First-principles data

amorphous In-Ga oxide (In:Ga = 1:1), In atom (with a share of the trapped electrons; neighbours O at 2.11, 2.19 and 2.24 Å; nearest metal Ga at 2.62 Å; 1.77 Å from the defect) at an O vacancy holding one H (charge -1; as H on metal; the missing O was bonded to 2 In and 1 Ga; nearest metals Ga at 1.5 Å, In at 1.8 Å, In at 2.3 Å, Ga at 3.0 Å and Ga at 3.3 Å)
functional: LAK on r2SCAN geometries
remark: such values missed their lab check, which had only other elements; a learned potential made the glass; it may ionize in a larger cell; metals trap two of the electrons, and in HSE06 such forms are almost never as stable as charge +1
quadrupole coupling C_Q of ¹¹⁵In: -337 MHz
field-gradient asymmetry η: 0.39

the gas-phase protolysis BHBr2 + H2 → BH2Br + HBr
functional: PW6B95-D3(BJ)//ωB97X-D3(BJ)
remark: the same calculation in ωB97M-V missed its lab check on activation energies
activation enthalpy at 298 K (from separated reactants, singlet path): 113.6 kJ/mol

Al on Zr's site near the interface of amorphous ZrO2 on amorphous Al2O3, 1.3 Å into the amorphous ZrO2 from interface 1, at a site bonded to 7 O
functional: HSE
remark: one site in one model; this method missed its lab check
isotropic O-17 hyperfine coupling of the atom with the most spin (charge state +2): -46.5 MHz

gallium nitride, Be atom occupying a Ga lattice site paired with a Si atom occupying a Ga lattice site, charge 0, atom: N with 1 Si at 1.75 Å, 2 Ga at 1.98 Å and 1 Be at 2.02 Å, 1.8 Å from the defect
functional: r²SCAN
Bader charge of N (ground state): -1.96 e
change in the Bader charge of N (from the perfect crystal): -0.35 e

gaseous Hf(EtCp)(NMe2)2, name: bis(dimethylamido)(ethylcyclopentadienyl)hafnium
functional: G0W0@ωB97X-D3(BJ)//ωB97X-D3(BJ)
remark: not checked against measurements
binding energy of occupied level 1 (counted from the highest, with levels of like energy grouped): 5.4 eV
binding energy of occupied level 2 (counted from the highest, with levels of like energy grouped): 7.8 eV
binding energy of occupied level 3 (counted from the highest, with levels of like energy grouped): 8.2 eV
binding energy of occupied level 4 (counted from the highest, with levels of like energy grouped): 8.6 eV
binding energy of occupied level 5 (counted from the highest, with levels of like energy grouped): 8.8 eV
binding energy of occupied level 6 (counted from the highest, with levels of like energy grouped): 10.9 eV

oxygen vacancy (V_O) close to the interface between amorphous Al2O3 and amorphous SiO2, 0.9 Å into the amorphous SiO2 from interface 1, total charge 0, reaction: Si-Si + H2O → Si-OH + H-Si
functional: RPBE
remark: one path at one site in one model; an end point may not be fully relaxed; the path dips below its end; the products have a lower arrangement; not checked against measurements
reaction energy (final less initial state): 1.01 eV

the gas-phase ion-pair formation e⁻ + ScCl3(thf) → ScCl3⁻ + THF⁺ + e⁻, thf: tetrahydrofuran
functional: PBE0-D3(BJ)//ωB97X-D3(BJ)
remark: not checked against measurements
thermochemical threshold energy at 0 K: 8.82 eV

monoclinic HfO2, space group P21/c, with Al on 12.5% and Mo on 6.25% of cation sites, cell and ions relaxed to zero stress, single Hf26Al4Mo2O64 SQS cell
functional: r2SCAN+rVV10
mean static permittivity (at fixed strain): 20.5
lowest principal static permittivity (at fixed strain): 14.9
middle principal static permittivity (at fixed strain): 19.6
highest principal static permittivity (at fixed strain): 27.1

reactant-side complex (gas-phase protolysis, PtF6 + CH3SH → Pt(CH3S)F5 + HF), spin triplet
functional: ωB97X-D3(BJ)
Pt-F distance (bond that the reaction breaks): 2.04 Å
Pt-F Mayer bond order (bond that the reaction breaks): 0.42
H-S distance (bond that the reaction breaks): 1.67 Å
H-S Mayer bond order (bond that the reaction breaks): 0.49
Pt-S distance (bond that the reaction forms): 3.95 Å
Pt-S Mayer bond order (bond that the reaction forms): 0.00

zirconium disilicide (Cmcm), free-standing (001) slab, 0.55 nm thick,, 3-layer slab at 300 K, current in the [100] direction
functional: PBEsol + non-self-consistent spin-orbit coupling on rescaled r2SCAN geometries
remark: not checked against measurements
ballistic conductance per width (Fermi level shifted by -0.2 eV): 4.74 G₀/nm
ballistic conductance per width (Fermi level shifted by -0.1 eV): 4.96 G₀/nm
ballistic conductance per width (Fermi level shifted by +0.1 eV): 5.25 G₀/nm
ballistic conductance per width (Fermi level shifted by +0.2 eV): 4.67 G₀/nm

OSG network (SiCOH) of composition Si22C22O33H66 with as many CH3 groups as silicon atoms, reaction Si-CH3 + H2S → Si-SH + CH4 of one molecule with one Si-CH3 bond, one 1.84 Å bond taken as representative, with the attacked Si bonded to O at 1.62, 1.63, 1.63 Å and C at 1.84 Å and the leaving C bonded to 3 H and 1 Si at 111°, 111° and 111° to the bond
functional: r2SCAN+rVV10
remark: the glass is a bond-switching model
calculated gap of the cell at Γ (before the molecule comes): 5.91 eV
calculated gap of the cell at Γ (with the molecule beside it, before it reacts): 5.11 eV
calculated gap of the cell at Γ (at the transition state): 4.40 eV
calculated gap of the cell at Γ (in the product): 5.39 eV

the gas-phase abstraction MoO2(acac)2 + CH3 → MoO2(CH3C(O)CHC(CH2)O)(acac) + CH4, acac: acetylacetonate
functional: ωB97X-D3(BJ)
C-H distance (reacting bond in the first reactant): 1.10 Å
C-H Mayer bond order (reacting bond in the first reactant): 0.95
Hirshfeld charge on the Mo in the first reactant: 0.93 e
Hirshfeld charge on the C at the reaction site in the first reactant: -0.11 e